Calculated properties

compound & system & method & remark & change in transition-state energy from the clean surface, with both energies relative to the gas [eV] \\
\hline
reaction Mo(CH2CHCH2)Cp(CO)2* → MoCp(CO)2* + CH2CHCH2* on Mo(110) precovered with 4.6 H per nm² & 1.75 nm² cell & r²SCAN+rVV10//rev-vdW-DF2 & the same calculation in rev-vdW-DF2 missed its lab check on clean surfaces' barriers; only an estimate, as no saddle converged; the clean surface's value is doubtful & 0.01 \\